According to r2SCAN, tetragonal Ba₂ScHO₃ (I4mm, no. 107) (at 300 K) has an a-axis lattice thermal conductivity of 6.3 W/mK, a phonon thermal conductivity along b of 6.3 W/mK and a lattice thermal conductivity κ_l in the c direction of 3.4 W/mK. According to r²SCAN+rVV10, monoclinic Tl₂Sc₂TeS₆ (C2/m, no. 12) (at 300 K) has an a-axis lattice thermal conductivity of 1.5 W/mK, a phonon thermal conductivity along b of 1.4 W/mK and a lattice thermal conductivity κ_l in the c direction of 0.72 W/mK. At the r²SCAN+rVV10 level, hexagonal WSe₂ (P-6m2, no. 187) (at 600 K) shows a lattice thermal conductivity of 19 W/mK, a monoisotopic lattice thermal conductivity of 19 W/mK, a lattice thermal conductivity at a grain size of 100 nm of 10 W/mK, a lattice thermal diffusivity (D_lat) of 9.6 mm²/s, a C_V/V of 1.95 MJ/(m³ K) and a heat-capacity-weighted relative anharmonic linewidth (% of phonon frequency) of 0.49. According to r2SCAN, orthorhombic GaNbO₄ (Pnc2, no. 30) (at 600 K) has an a-axis lattice thermal conductivity of 3.5 W/mK, a phonon thermal conductivity along b of 3.2 W/mK and a lattice thermal conductivity κ_l in the c direction of 2.2 W/mK. According to r2SCAN, SrZrSi2O7 (C2) (at 600 K) has an a-axis lattice thermal conductivity of 2.2 W/mK, a phonon thermal conductivity along b of 1.5 W/mK and a lattice thermal conductivity κ_l in the c direction of 2.1 W/mK. At the r2SCAN level, cubic MgTiIrGa (F-43m, no. 216) (at 600 K) shows a lattice thermal conductivity of 4.1 W/mK, a monoisotopic lattice thermal conductivity of 4.1 W/mK, a lattice thermal conductivity at a grain size of 100 nm of 3.4 W/mK, a lattice thermal diffusivity (D_lat) of 1.5 mm²/s, a C_V/V of 2.71 MJ/(m³ K) and a heat-capacity-weighted relative anharmonic linewidth (% of phonon frequency) of 2.3. At the r2SCAN level, monoclinic K₂PdF₄ (C2/m, no. 12) (at 300 K) shows an a-axis lattice thermal conductivity of 1.4 W/mK, a phonon thermal conductivity along b of 2.1 W/mK and a lattice thermal conductivity κ_l in the c direction of 1.5 W/mK. According to r²SCAN+U, orthorhombic SrV₃O₇ (Pnma, no. 62) (at 300 K) has a lattice thermal conductivity of 3.2 W/mK, a monoisotopic lattice thermal conductivity of 3.2 W/mK, a lattice thermal conductivity at a grain size of 100 nm of 2.6 W/mK, a lattice thermal diffusivity (D_lat) of 1.4 mm²/s, a C_V/V of 2.22 MJ/(m³ K) and a heat-capacity-weighted relative anharmonic linewidth (% of phonon frequency) of 2.0.